Calculated properties

[LDA] BiAg3Te4 (C2/m), neutral Bi on the Ag site (BiAg) (site 2 of 2), 24-atom cell, chemical potentials of the pure elements (remark: doubtful: it includes the strain energy of another functional's geometry): energy of formation = -0.90 eV
[HSE06] ordered Ge1.5Si2.5C3 (Cm), neutral vacant Ge site (VGe) (next to 3 C), 42-atom cell, chemical potentials of the pure elements (remark: doubtful: it includes the strain energy of another functional's geometry): energy of formation = 2.91 eV